Computed values

Q: What does ωB97M-V//ωB97X-D3(BJ) give for the dissociation of WHCl<sub>3</sub>⁻ into WCl<sub>3</sub> and H⁻ in the gas phase (remark: not checked against measurements)?
A: The dissociation energy at 0 K is 4.00 eV.

Task: estimate the ωB97M-V//ωB97X-D3(BJ) result for the gas-phase dissociation NbEtCl4⁺ → NbEtCl3⁺ + Cl (remark: not checked against measurements).
Answer: dissociation energy at 0 K 1.68 eV

Task: estimate the ωB97M-V//ωB97X-D3(BJ) result for the gas-phase dissociation Hf(NMe2)2(OH)⁻ → Hf(NMe2)2 + OH⁻ (remark: not checked against measurements).
Answer: dissociation energy at 0 K 3.91 eV

Q: What does ωB97M-V//ωB97X-D3(BJ) give for the gas-phase dissociation MoF2⁺ → MoF⁺ + F (remark: not checked against measurements)?
A: The dissociation energy at 0 K is 4.45 eV.

Task: estimate the ωB97M-V//ωB97X-D3(BJ) result for NH<sub>2</sub>⁺ formation by elimination of neutral GeCl<sub>2</sub> from gas-phase GeCl<sub>2</sub>(NH<sub>2</sub>)⁺ (remark: not checked against measurements).
Answer: dissociation energy at 0 K 5.01 eV

Task: estimate the ωB97M-V//ωB97X-D3(BJ) result for the gas-phase dissociation SiMe3(NCO)⁺ → SiMe2(NCO)⁺ + CH3 (remark: not checked against measurements).
Answer: dissociation energy at 0 K 0.76 eV

Q: What does ωB97M-V//ωB97X-D3(BJ) give for the dissociation of SiFCl<sub>2</sub>Br⁻ into SiCl<sub>2</sub>Br and F⁻ in the gas phase (remark: not checked against measurements)?
A: The dissociation energy at 0 K is 4.02 eV.

Q: What does ωB97M-V//ωB97X-D3(BJ) give for the gas-phase dissociation MoCp(OMe)2⁺ → MoCp(OMe)⁺ + OCH3 (remark: not checked against measurements)?
A: The dissociation energy at 0 K is 3.51 eV.